At the r2SCAN level, La₁₄Co₃Pt₆ intermetallic in P3m1 shows a 5d orbital population per Pt atom (occupied states) of 8.9 and a centre of gravity of the occupied Pt 5d states with respect to the Fermi energy of -3.57 eV.